## uncovered monoclinic HfO2 (001), etch step NF3(g) → F (on 2 Hf) + NF2 (on 1 Hf) (NF3 breaking its N-F bond), 1.06 nm² surface cell
rev-vdW-DF2//r2SCAN+rVV10 results
remark: not checked against measurements; the surface is metastable, as it has a lower form
reactant adsorption energy before reaction (negative means binding): -0.33 eV

## a-TiO2 with a surface OH coverage of 4.1 per nm², reaction O-[C6H11]* + Hf(NMe2)4 → O-Hf(NMe2)3* + [C6H11]NMe2 (Hf(NMe2)4 = tetrakis(dimethylamido)hafnium) at a full inhibitor layer of 3-hexyne (bound by hexyne + H* → C6H11*; 2.7 per nm²), less one molecule per cell,, 1.46 nm² supercell
rev-vdW-DF2//r2SCAN+rVV10 results
remark: not checked against measurements; one patch of a glass that a learned potential made
saddle-point energy relative to the isolated reactants: -0.14 eV
activation barrier from the adsorbed state: 0.56 eV
ΔE_rxn (separated reactants → adsorbed products): -1.90 eV
reaction energy to the fully separated products, referenced to the separated reactants: -1.38 eV

## amorphous 1:2:1 indium-gallium-zinc oxide, Zn atom (neighbours O at 1.91, 1.94 and 2.18 Å; H at 1.61 Å; nearest metal Ga at 3.14 Å; 1.61 Å from the defect) at interstitial H (charge -1; as H on metal; nearest metals Zn at 1.6 Å, In at 1.9 Å, Ga at 2.8 Å, In at 2.9 Å and In at 2.9 Å)
r2SCAN results
remark: not checked against measurements; a learned potential made the glass; usually not the lowest form at this charge; without the cell's charged background, about 0.2 eV higher per unit of positive charge; with the core hole its sign may differ
initial-state ΔBE(Zn 1s) vs. the Zn mean in the defect-free film: 0.17 eV
initial-state zinc 1s core-electron binding energy minus that of the same atom without the defect: -0.12 eV

## aqueous conversion of [Sb(H3SiO4)(OH)2(H2O)] (seesaw, singlet, ligand bound by 1 O, protonated at O ×3) to [Sb(H3SiO4)(OH)2] (trigonal pyramidal, singlet, ligand bound by 1 O, protonated at O ×3), balanced by liquid water; ligand, in any protonation state: silicate
ωB97M-V/SMD//B3LYP-D4 with 12 explicit outer waters and a learned potential's vibrations results
remark: not checked against measurements; unsure by about 10 kJ/mol
ΔG° at 25 °C: 4.0 kJ/mol

## oxygen vacancy in amorphous indium–gallium–zinc oxide (In:Ga:Zn atomic ratio 3:2:1)
DD-PBE0 results
remark: a learned potential made the glass; not checked against measurements
standard deviation over samples of the barrier to long-range migration out of the deepest site, charge state +2: 0.16 eV

## AlCl2 + CH3Cl abstraction channel of the gas-phase AlCl3 + CH3 reaction
transition-state theory with Eckart tunneling on PBE0-D3(BJ)//ωB97X-D3(BJ) results
base-10 logarithm of the limiting high-pressure rate constant k_∞ in cm³ molecule⁻¹ s⁻¹ at 100 °C: -26.9
base-10 logarithm of the limiting high-pressure rate constant k_∞ in cm³ molecule⁻¹ s⁻¹ at 200 °C: -23.9
base-10 logarithm of the limiting high-pressure rate constant k_∞ in cm³ molecule⁻¹ s⁻¹ at 300 °C: -21.9
base-10 logarithm of the limiting high-pressure rate constant k_∞ in cm³ molecule⁻¹ s⁻¹ at 400 °C: -20.5

## amorphous form of InGaZnO4, O atom (bonded to 1 In, 1 Ga and 2 Zn; 3.27 Å from the defect) at interstitial H (charge -1; as a hydroxyl; nearest metals Zn at 2.2 Å, Zn at 2.4 Å, In at 2.8 Å, Ga at 2.9 Å and Zn at 3.1 Å)
r2SCAN results
remark: not checked against measurements; a learned potential made the glass; metals trap two of the electrons, and in HSE06 such forms are almost never as stable as charge +1; includes a lasting rearrangement of the glass; without the cell's charged background, about 0.2 eV higher per unit of positive charge; with the core hole its sign may differ
initial-state ΔBE(O 1s) vs. the O mean in the defect-free film: 0.10 eV
initial-state oxygen 1s core-electron binding energy minus that of the same atom without the defect: -0.16 eV

## initially clean InP(110) with 6.1 adsorbed HCl molecules per nm², removal of one surface atom as PCl3(g), 1.47 nm² surface cell
r2SCAN+rVV10 results
remark: not checked against measurements; a rebuilt layer, which a real surface needn't reach; an upper bound
ΔE_removal at the most favorable site found, with any ligands drawn from the surface: 4.80 eV